Calculated properties

vdW-DF-C09 gives In3 N1 P2(1 1 0) surface in Cmc2_1 (film thickness 7.7 Å) an electron affinity (EA) of 4.21 eV.